Calculated properties

When Cl on Se's site next to Cl on Se's site in 2H-WSe2 (P63/mmc) (2H polytype, at the measured lattice, charge 0, atom: W with 2 Cl at 2.52 to 2.53 Å, 4 Se at 2.55 Å and 2 W at 2.92 Å, 2.5 Å from the defect) is calculated with r²SCAN ΔSCF (remark: such values missed their lab check, which had only other elements), the ΔEB(W 4f) relative to the perfect crystal is 0.30 eV, the W 4f BE shift due to initial-state effects, relative to the perfect lattice is 0.39 eV and the core-hole screening component of the tungsten 4f XPS chemical shift vs. the defect-free crystal is -0.09 eV. We ran optB88-vdW//rev-vdW-DF2 on CH2CHCHCHO adsorbed on the Rh(111) surface (remark: the same calculation in rev-vdW-DF2 missed its lab check) and found that its formation energy relative to CH4(g), H2O(g) and H2(g) is 3.19 eV. We ran r²SCAN + transition-state theory with r²SCAN vibrations on hexagonal VSi2 (No. 180) (off-stoichiometric, +0.2 at.% V) (remark: this method missed its lab check on diffusion in compounds; leaves out a mechanism that could be faster; a lower path may exist) and found that its Ea(Df.u., ⊥ c, 300 °C) for net transport of whole formula units, non-tracer is 5.73 eV, its common logarithm of the basal-plane net-transport diffusivity (not the tracer value) of whole formula units in cm²/s at 100 °C is -77.4, its common logarithm of the basal-plane net-transport diffusivity (not the tracer value) of whole formula units in cm²/s at 300 °C is -50.4, its common logarithm of the basal-plane net-transport diffusivity (not the tracer value) of whole formula units in cm²/s at 400 °C is -42.9, its basal-plane Arrhenius prefactor of the formula-unit diffusivity for net mass transport, non-tracer is 0.9 cm²/s and its diffusional activation volume, net transport of stoichiometric formula units rather than tracer, in-plane (basal) is 0.69 atomic volumes. When a surface Ru atom (bonded to 9 Ru, and to N of the adsorbate; 1.1 Å below the adsorbate-free surface's top heavy atom) beside intact adsorbed pyridine on Ru(0001), with a quarter layer of O in hcp hollows (2×2) (coverage 0.99 per nm²) is calculated with r²SCAN on r²SCAN+rVV10 geometries, the Ru Bader charge (ground state) is 0.14 e and the Q_Bader of Ru (final state, incl. core-hole charge) is -0.15 e.